First-principles data

Q: What does PBEsol give for NbMoSi4 in Cmmm?
A: The lowest optical-branch frequency at the BZ center (negative for an imaginary mode) is 181.7 cm^-1, the electron-phonon coupling strength λ is 0.218 and the electronic mean free path at T = 300 K is 12.52 nm.

Task: estimate the PBEsol result for ordered Mg0.5Cd0.5S in P3m1, No. 156 (under uniaxial strain of +1.5% in the [0001] direction).
Answer: calculated bandgap 1.85 eV

Task: estimate the revPBE result for Ir3Si in Pm-3m, No. 221.
Answer: electronic DOS in a window of about ±0.2 eV centered on the Fermi energy 0.933 states/eV per atom and Fermi velocity averaged over the Fermi surface 2.956 10⁵ m/s

Q: What does PET-OMAD-S (machine-learned potential) give for ordered ZnS0.5Se0.5 in P-4m2, No. 115 (biaxial ε∥ = +4.5%, (001) plane)?
A: The mean atomic volume is 21.4 Å³/atom.